Calculated properties

compound, case, method, remark, "unrelaxed trap level (-1 → 0, initial-state geometry) above the valence band top of amorphous Si3N4 [eV]", "E_rel (q: -1 → 0, after the vertical transition) [eV]", mass-weighted structural difference between the equilibrium geometries in charge states 0 and -1 [amu^½ Å]
W on the Si site near the interface of SiO2 on Si3N4, "1.2 Å into the amorphous SiO2 from interface 2, at a site bonded to 1 N + 3 O", hybrid DFT (HSE06), one site in one model; a metastable level; includes a wider rearrangement of the stack; this method missed its lab check; includes rebonding, 1.04, 2.48, 10.8